Formula  Symmetry  System  Method  Result
zinc silicon diphosphide (ZnSiP2)  No. 160  (11-20) surface plane, 3.8 Å thin film  DFT (PBEsol)  mean nearest-neighbour (NN) spacing 2.199 Å; slab thickness between the outermost nuclei 2.717 Å; shortest interatomic contact 2.161 Å
BaSrF4(100)  No. 129  8.4 Å thin film  DFT (PBEsol)  specific surface energy 0.48 J/m^2